Simulation summary

Formula; System; Functional; Remark; ΔEB(Hf 4f7/2) relative to the substrate line [eV]
OH-terminated amorphous HfO2 (6.7 OH nm⁻²); "surface Hf atom (bonded to 7 O, and to O of the adsorbate; 3.7 Å below the adsorbate-free surface's top heavy atom) beside reacted HCOOH (split into CHO2 (on Hf) and H (on O)), coverage 0.84 per nm²"; HSE06 ΔSCF on r2SCAN+rVV10 geometries; "its lab check passed, but had no case like this; one small patch, and a learned potential made the glass; other products may be lower; less sure for a transition metal in a compound"; 0.45